rock-salt cobalt(II) oxide (space group Fm3̄m) by DFT-r2SCAN => shear modulus 69 GPa, Young's modulus 185 GPa; vs experiment: shear modulus = 71.3 GPa (298 K), Young's modulus = 170 GPa
hexagonal LaMg₄Cu (space group P6̄2m) by DFT-r2SCAN => shear modulus 19 GPa, Young's modulus 51 GPa
trigonal PtCuSn₂ (space group P3̄m1) by r²SCAN+rVV10 => shear modulus 40 GPa, Young's modulus 107 GPa
tetragonal YNi₂Ge₂ (space group I4/mmm) by DFT-r2SCAN => shear modulus 55 GPa, Young's modulus 145 GPa
monoclinic Sr₇Os₄O₁₉ (space group C2/m) by DFT-r2SCAN => shear modulus 54 GPa, Young's modulus 139 GPa
orthorhombic Sr₂Cu₃O₅ (space group Cmmm) by r²SCAN+U => shear modulus 57 GPa, Young's modulus 148 GPa
tetragonal Ta₅Mo₄Fe (space group P4/mmm) by DFT-r2SCAN => shear modulus 80 GPa, Young's modulus 216 GPa
monoclinic CuNb₂Te₄ (space group P2₁/m) by r²SCAN+rVV10 => shear modulus 34 GPa, Young's modulus 87 GPa